With rev-vdW-DF2//r²SCAN+rVV10, we obtain for the reaction O-H* + MoO2Cl2 → O-MoO2Cl* + HCl at a full inhibitor layer of acetic acid (bound by AcOH + OH* → C2H3O2* + H2O; 3.4 per nm²) on amorphous SiO2 with 4.1 OH per nm² (1.45 nm² cell) (remark: not checked against measurements; one patch of a glass that a learned potential made; the slab has a lower form) an apparent activation energy relative to the separated reactants of 0.79 eV, an activation barrier relative to the adsorbed state of 1.40 eV, a reaction energy with the products still adsorbed, referenced to the separated reactants of 0.14 eV and a reaction energy including product desorption, relative to the separated reactants of 0.49 eV.